DFT results

Compound, Symmetry, System, Method, Remark, Result
a-Si₃N₄ with 4.3 NH₂ sites and 4.3 NH sites per nm² of surface, -, "C atom (bonded to 3 H and Ga; one of 3 alike) of intact adsorbed GaMe3, coverage 0.86 per nm²", HSE06 ΔSCF on r²SCAN+rVV10 geometries, "its lab check passed, but had no case like this; one small patch, and a learned potential made the glass; the surface is metastable, as it has a lower form", "C 1s BE (vs. E_vac of the adsorbate-free surface, one-point calibration to experiment) 287.30 eV"
Al₂Ti, "Cmmm, orthorhombic", "V_Al-V_Ti divacancy, with the a axis shorter than b", r2SCAN meta-GGA, not checked against measurements; a lower path may exist; uses lower magnetic states in which it wasn't relaxed, "pressure derivative of the migration enthalpy, ∂Hm/∂p, for hops along c 2.5 Å³; Vineyard attempt frequency along c 16 THz; magnitude of the imaginary frequency at the saddle point along c 2.5 THz"
Si₄₀C₄₄H₆₀ model of a-SiC:H at 42 at% H, -, "reaction Si-CH3 + HCl → Si-Cl + CH4 of one molecule with one Si-CH3 bond, at one 1.89 Å bond picked for a low product, with the attacked Si bonded to 4 C, and the leaving C to 3 H and 1 Si at angles of 104°, 109° and 122° to the bond, at the transition state", r²SCAN+rVV10, the glass is a bond-switching model; the highest of 2 saddles, Bader charge on Si at the site of attack 2.74 e; net atomic charge of the leaving C from Bader analysis -0.74 e; AIM charge on the chlorine atom from the reactant molecule -0.67 e; q_Bader(transferred H) 0.32 e
Co(CO)₂* dissociation into Co(CO)* and CO* on the Co/Si-terminated CoSi(100) surface, -, -, optB88-vdW//rev-vdW-DF2, the same calculation in rev-vdW-DF2 missed its lab check; no saddle was found on the path, energy barrier of the proposed pathway from the adsorbed reactant 0.35 eV
otherwise H-passivated Si(001)-(2×1) surface, -, "band of the Si-Si stretch of SiH3 bonded to Si (mixed with the motion of the slab's own bonds; one mode per cell) at the reacting site after the step Si2H6(g) → Si2H5* + H* (at the two atoms of one dimer (bare Si and bare Si)), 2.4 nm² cell", DFT (PBEsol), not checked against measurements; the product may have lower forms, infrared intensity per cell for polarization perpendicular to the surface 0.0 km/mol
LiRuIn₂, "Fm3̄m, cubic", -, r2SCAN meta-GGA, not checked against measurements, "λep 0.346; transport electron-phonon coupling constant λtr 0.362; logarithmic mean phonon energy, ω_log 11.9 meV"
Mo3Al, Pm-3n, "(100) surface, outer planes as cut: Mo/AlMo2/Mo/AlMo2 at depths of 0.0/1.2/2.5/3.7 Å", optB88-vdW//rev-vdW-DF2, not checked against measurements, vacuum work function 4.33 eV
transfer of CH₃CH(CH₂)CH₃ from adsorbed Al(CH₃CH(CH₂)CH₃)I to the Al-terminated Al₃Ti(110) surface leaving adsorbed AlI, -, -, harmonic transition-state theory on optB88-vdW//rev-vdW-DF2, the same calculation in rev-vdW-DF2 missed its lab check on barriers, "log10 k_fwd (s⁻¹) at 200 °C 7.1; log10 k_fwd (s⁻¹) at 300 °C 8.0; log10 k_fwd (s⁻¹) at 400 °C 8.6; 300 °C reverse rate constant per site at unit coverages, log10(k/s⁻¹) 12.1"